Calculated properties

Compound & Case & Theory & Remark & Result \\
\hline
clean (111) surface of platinum & one impact of a neutral 6.8 eV Xe atom, projectile launched 30° from the normal, aimed to miss one top-layer platinum atom by 1.34 Å and another by 1.09 Å, 0 K substrate, depths taken from the highest host atom, negative above it & r2SCAN molecular dynamics & one trajectory, not a mean & kinetic energy of the projectile (at 1.3 fs) 6.86 eV; kinetic energy of the projectile (at 24 fs) 6.91 eV; kinetic energy of the projectile (at 44.4 fs) 6.91 eV; kinetic energy of the projectile (at 64.9 fs) 6.56 eV; kinetic energy of the projectile (at 87.4 fs) 3.67 eV; kinetic energy of the projectile (at 93 fs) 2.89 eV \\
clean (100) surface of tungsten & one impact of a neutral 25 eV He atom, incidence: normal, impact parameters: 1.46 Å and 1.59 Å (two first-layer W atoms), slab temperature: 0 K, depth origin: topmost host atom, positive downward & r2SCAN molecular dynamics & one trajectory, not a mean & kinetic energy of the projectile (at 12.5 fs) 11.52 eV; kinetic energy of the projectile (at 15.7 fs) 14.62 eV; kinetic energy of the projectile (at 34.3 fs) 12.29 eV; kinetic energy of the projectile (at 44.2 fs) 0.75 eV; kinetic energy of the projectile (at 52.7 fs) 12.23 eV; kinetic energy of the projectile (at 78.7 fs) 9.86 eV \\
fluorine-terminated silicon (100) in the 2×1 reconstruction (one F at each end of every dimer) & one impact of a neutral 35 eV Ar atom, incident along the normal, aimed at a point 0.1 Å from the highest Si atom, on a line that passes 0.59 Å from F 1.5 Å above the top and 0.10 Å from Si at the top, slab at 0 K, depths below the host's highest atom, negative above it & r2SCAN molecular dynamics & one trajectory, not a mean & kinetic energy of the projectile (at 1 fs) 35.01 eV; kinetic energy of the projectile (at 6 fs) 34.88 eV; kinetic energy of the projectile (at 11 fs) 33.12 eV; kinetic energy of the projectile (at 16.4 fs) 22.82 eV; kinetic energy of the projectile (at 19 fs) 16.35 eV; kinetic energy of the projectile (at 23.9 fs) 10.70 eV \\